- Si5P6H2 (space group I-43m): r2SCAN formation energy -0.1 eV/atom
- Pd4SnAs (space group Pnma): r2SCAN formation energy -0.5 eV/atom
- SiO(SO3) (space group P21/c): r2SCAN formation energy -1.9 eV/atom
- SrI2·6H2O (space group P321): r2SCAN+rVV10 formation energy -1.2 eV/atom [expt.: formation enthalpy = -571.2 kcal/mol for SrI2(H2O)6 (single crystal, 298 K)]
- cubic cadmium fluoride: r2SCAN formation energy -2.5 eV/atom [expt.: formation enthalpy = -700.4 kJ/mol (C1 (fluorite), 298.15 K)]
- Fe3PdN (space group Pm-3m): r2SCAN formation energy -0.1 eV/atom
- HfFe6Sn6 (space group P6/mmm): r2SCAN formation energy 0.0 eV/atom
- CuZnAuSiTe4 (space group I-4): r2SCAN formation energy -0.2 eV/atom
- Te2Se (space group P2/c): r2SCANh formation energy 0.0 eV/atom
- delafossite copper aluminum oxide (space group R-3m): r2SCAN formation energy -2.3 eV/atom
- Ti2Nb3Co4CuGe4Si (space group I-4m2): r2SCAN formation energy -0.5 eV/atom
- Ga2OF4 (space group Cc): PBEsol formation energy -2.4 eV/atom
- MgAu4Zn3 (space group Im-3m): r2SCAN formation energy -0.3 eV/atom
- Cu2Ta4O11 (space group P1): r2SCAN+U formation energy -2.7 eV/atom
- Mn2FeO3 (space group Cmcm): r2SCAN+U formation energy -1.8 eV/atom
- La6AgIn3Te14 (space group P3): r2SCAN formation energy -1.3 eV/atom
- In2SnSe4 (space group P-3m1): r2SCAN formation energy -0.6 eV/atom
- TiAuIn (space group P-4m2): r2SCAN formation energy -0.3 eV/atom
- SrThAsP (space group R3m): r2SCAN+rVV10 formation energy -1.6 eV/atom
- Co6GaP2 (space group P-62m): r2SCAN formation energy -0.2 eV/atom
- LiAuGe2Cl6 (space group P1): r2SCAN formation energy -1.1 eV/atom
- SrMg3Zn2 (space group P6/mmm): r2SCAN formation energy -0.1 eV/atom
- Nb6InSi (space group Pm-3): r2SCAN formation energy -0.2 eV/atom
- Rb2PtF6 (rubidium hexafluoroplatinate(IV)) (space group P-3m1): r2SCAN0 formation energy -2.5 eV/atom
- Li5Sc4WIr4AuSn5 (space group I-4): r2SCANh formation energy -0.8 eV/atom
- FeBe4B (space group R3m): r2SCAN formation energy -0.1 eV/atom
- Rb2HgZn2GeTe6 (space group C2/c): r2SCAN+rVV10 formation energy -0.6 eV/atom
- BePd2S3 (space group P-4m2): r2SCAN formation energy -0.7 eV/atom
- ordered Ta0.5Nb0.5N (space group P63/mmc): r2SCAN formation energy -1.3 eV/atom
- MgGa (space group P42/mnm): r2SCAN formation energy 0.0 eV/atom [expt.: MgGa (I41/a): formation enthalpy = -21.07 kJ/mol (derived from measured fusion and liquid mixing enthalpies, fusion and mixing calorimetry)]
- MnCoRuSb (space group F-43m): r2SCAN formation energy -0.2 eV/atom
- Ca8Pd (space group Fm-3m): r2SCAN formation energy -0.2 eV/atom